DFT results

Within r²SCAN, Sn on Hf's site next to Y on Hf's site in monoclinic HfO2 [P21/c] (charge -1, atom: O with 1 Sn at 1.99 Å, 1 Hf at 2.08 Å and 1 Y at 2.19 Å, 2.0 Å from the defect) is found to have a ground-state q_Bader(O) of -1.31 e and a Bader charge difference Δq of O (defective minus pristine crystal) of -0.02 e.